DFT results

DFT-PBE gives In3Ni2 (space group P-3m1) an average DOS within approximately ±0.4 eV of the Fermi level of 0.362 states/eV per atom. BLYP gives face-centered cubic Ru an average DOS within approximately ±0.4 eV of the Fermi level of 1.078 states/eV per atom.